Simulation summary

At the r²SCAN+U level, Sr3LaFe4O12 (space group Im-3m) shows an unscreened Drude plasma energy of 3.19 eV, a position of the lowest plasmon resonance of 1.51 eV, an optical transparency window width ΔE above the plasmon of 0.00 eV, a solar absorptance of an opaque sample of 68 %, a visible light transmittance of a 10 nm film of 71 % and an interband ε2 averaged over 800–2500 nm of 4.4.

At the DFT (r2SCAN) level, AuNi₃Ge₆ (space group R3̄m) shows an unscreened Drude plasma energy of 5.37 eV, a minimum principal-axis bare plasma energy ħω_p,min of 3.57 eV, a position of the lowest plasmon resonance of 17.45 eV, a plasmonic figure of merit −ε′/ε″ at 633 nm of 0.10, a solar absorptance of an opaque sample of 36 % and a visible light transmittance of a 10 nm film of 16 %.

At the DFT (r2SCAN) level, ZnPtNiSc (space group F4̄3m) shows an unscreened Drude plasma energy of 5.98 eV, a position of the lowest plasmon resonance of 5.90 eV, a plasmonic figure of merit −ε′/ε″ at 633 nm of 0.36, a solar absorptance of an opaque sample of 37 %, a visible light transmittance of a 10 nm film of 36 % and an interband ε2 averaged over 800–2500 nm of 27.

According to DFT (r2SCAN), Zn₄Sr₃Si₄ (space group Immm) has an unscreened Drude plasma energy of 3.07 eV, a minimum principal-axis bare plasma energy ħω_p,min of 1.31 eV, a position of the lowest plasmon resonance of 12.92 eV, a solar absorptance of an opaque sample of 55 %, a visible light transmittance of a 10 nm film of 27 % and a width of the hyperbolic frequency range of 0.32 eV.

At the DFT (r2SCAN) level, Zn₃Cu₂Ba (space group P6/mmm) shows an unscreened Drude plasma energy of 5.72 eV, a minimum principal-axis bare plasma energy ħω_p,min of 4.73 eV, a position of the lowest plasmon resonance of 10.35 eV, a plasmonic figure of merit −ε′/ε″ at 633 nm of 0.76, a solar absorptance of an opaque sample of 28 % and a visible light transmittance of a 10 nm film of 29 %.

At the DFT (r2SCAN) level, GaPdBa (space group P2₁3) shows an unscreened Drude plasma energy of 3.07 eV, a position of the lowest plasmon resonance of 8.45 eV, a solar absorptance of an opaque sample of 49 %, a visible light transmittance of a 10 nm film of 27 % and an interband ε2 averaged over 800–2500 nm of 17.

According to r²SCAN+rVV10, Y₅SbSe₄ (space group Immm) has an unscreened Drude plasma energy of 5.18 eV, a minimum principal-axis bare plasma energy ħω_p,min of 4.48 eV, a position of the lowest plasmon resonance of 16.78 eV, a plasmonic figure of merit −ε′/ε″ at 633 nm of 0.66, a solar absorptance of an opaque sample of 42 % and a visible light transmittance of a 10 nm film of 76 %.

At the DFT (r2SCAN) level, La2Cu (space group Cmcm) shows an unscreened Drude plasma energy of 3.65 eV, a minimum principal-axis bare plasma energy ħω_p,min of 3.00 eV, a position of the lowest plasmon resonance of 10.63 eV, a plasmonic figure of merit −ε′/ε″ at 633 nm of 0.61, a solar absorptance of an opaque sample of 34 % and a visible light transmittance of a 10 nm film of 26 %.